DFT results

| crystal | space group | system | theory | remark | result | observed |
|---|---|---|---|---|---|---|
| LaLuO2S | #156 | (0001) in-plane biaxial strain of +1.5% | SevenNet-l3i5 (machine-learned potential) | - | strain energy per atom 4.553 meV atom⁻¹; direction-averaged in-plane stress σ_ip (positive for tension) 2.196 GPa | - |
| TiAs | Fm-3m | on the lattice of ZrAs | PET-MAD-S 1.6 (machine-learned potential) | - | incompressibility 58 GPa | - |
| CoFe intermetallic | #164 | - | PW91 | doubtful | DOS within ~0.4 eV of E_F 1.395 states/eV per atom; largest single-site spin moment (m_max) 1.328 μ_B | CoFe (Pm-3m): ordered moment 2.8 μB (for Fe, ordered alloy, approximate, neutron diffraction and magnetization) |
| La3Pb intermetallic | #221 | - | PET-OMat-S (machine-learned potential) | without LO-TO splitting | highest-frequency Γ mode without LO–TO splitting 96 cm-1 | - |
| ordered GeS0.5Se0.5 | #6 | - | r2SCAN+rVV10 | - | unit cell dimension a 4.489 Å; lattice parameter b 7.418 Å; c 10.81 Å; density 4.729 g/cc; avg. NN distance r_NN 2.465 Å; angle β between the conventional lattice vectors a and c 90.18 deg | - |
| sodium lanthanum zirconium oxide NaLaZr2O6 | #121 | (001) in-plane biaxial strain of +1% | PBE | - | strain energy per atom 2.123 meV atom⁻¹; direction-averaged in-plane stress σ_ip (positive for tension) 2.627 GPa | - |
| GeSi3O8 | C2 | -2.4% uniaxial strain along [100] | rigid-ion Morse (force field) | - | strain energy per atom 1.125 meV atom⁻¹; σ (uniaxial, tension positive) -1.034 GPa | - |
| Mn2AuZn intermetallic | #123 | under uniaxial strain of -0.75% in the [001] direction | CHGNet 0.3.0 (machine-learned potential) | - | average volume per atom 15.7 Å3/atom | - |
| tungsten molybdenum rhenium sulfide WMoReS6 | - | isolated sheet, uniaxial ΔL/L_0 = +1.2% along the in-plane direction orthogonal to a shortest lattice vector | r2SCAN | - | unit cell dimension a 3.164 Å; lattice parameter b 17.00 Å; avg. NN distance r_NN 2.389 Å; thickness t measured between outermost atomic centres 3.123 Å; shortest W–neighbor distance in the first coordination shell 2.408 Å; distance from tungsten to the furthest atom in its first coordination sphere 2.414 Å | - |
| Mn3Se2 | P4mm | +2.25% shear strain between [100] and [001] | PBEsol | - | avg. NN distance r_NN 2.394 Å; shortest Mn–neighbor distance in the first coordination shell 2.367 Å; distance from manganese to the furthest atom in its first coordination sphere 2.590 Å | - |
| tantalum vanadium selenide TaVSe5 | #107 | pressurized to 1.5 GPa | PBE | - | dilatation ΔV/V -4.218 % | - |
| barium zirconium lead oxide Ba2ZrPbO6 | #123 | - | SevenNet-l3i5 (machine-learned potential) | - | average volume per atom 15.9 Å3/atom | - |